First-principles data

zinc blende ZnS (F-43m), Pt_{i} | r2SCAN with HSE06 band edges (remark: a lower state may be missing; a further charge may be stable) | highest stable charge q 2 e | lowest stable defect charge state 0.00 e
cubic InAl3P4 (P-43m), Ir_{Al}, an ordered alloy | DD-RSH-CAM | highest stable charge q 2 e